Mo2SSe3 [P3m1, no. 156], molybdenum-site scandium (next to 6 Se), 1 in 8; PBE0; calculated widest gap near the Fermi level 0.380 eV; calculated gap between filled and empty levels 0.000 eV; largest spin moment on one atom 0.290 μB